Calculations on the reaction Mo((CH3)3CNH)((CH3)3CN)(NH2)* → Mo((CH3)3CN)(NH2)* + (CH3)3CNH* on Mo/N-terminated β-Mo2N(001) with rev-vdW-DF2 (remark: the program warned about an electronic state) yield a Mo-N bond length in the transition state (breaking bond) of 3.08 Å, a magnitude of the imaginary frequency at the transition state in the rigid-slab approximation of 93 1/cm, a Bader charge on the adsorbate in the transition state (net) of -0.99 e and an E_ZPE(TS) − E_ZPE(IS) of -0.06 eV.

Calculations on MoN(CO)(ads) → Mo(CO)(ads) + N(ads) on the Mo(110) surface with rev-vdW-DF2 yield a Mo-N bond length in the transition state (breaking bond) of 3.02 Å, a magnitude of the imaginary frequency at the transition state in the rigid-slab approximation of 138 1/cm, a Bader charge on the adsorbate in the transition state (net) of -2.05 e and an E_ZPE(TS) − E_ZPE(IS) of -0.05 eV.

With rev-vdW-DF2, we obtain for the reaction Mo((CH3)3CN)2(N(CH3)2)2* → Mo((CH3)3CN)2(N(CH3)2)* + N(CH3)2* on Si-terminated Mo3Si(110) (remark: the barrier may be far too high, as the path may not begin at the reactant's lowest pose) a Mo-N bond length in the transition state (breaking bond) of 2.96 Å, a magnitude of the imaginary frequency at the transition state in the rigid-slab approximation of 93 1/cm, a Bader charge on the adsorbate in the transition state (net) of -0.60 e and an E_ZPE(TS) − E_ZPE(IS) of -0.05 eV.

Calculations on the reaction Mo((CH3)3CN)2(CH3NCH2)(N(CH3)2)* → Mo((CH3)3CN)2(N(CH3)2)* + CH3NCH2* on Si-terminated tetragonal MoSi2(112) with rev-vdW-DF2 yield a Mo-N bond length in the transition state (breaking bond) of 3.62 Å, a magnitude of the imaginary frequency at the transition state in the rigid-slab approximation of 64 1/cm, a Bader charge on the adsorbate in the transition state (net) of -1.62 e and an E_ZPE(TS) − E_ZPE(IS) of -0.07 eV.